Simulation summary

compound, system, theory, remark, "lowest Γ-point optical phonon frequency (48-atom cell, no LO-TO splitting) [cm-1]", "highest Γ-point optical phonon frequency (48-atom cell, without LO-TO splitting) [cm-1]"
anatase polymorph of TiO2 with 3 P and 1 Li incorporated substitutionally at Ti sites for every 16 formula units, "lowest-energy config. found, stress σ = 0, s.g. P1", DFT-PBEsol, not checked against measurements, 69, 1133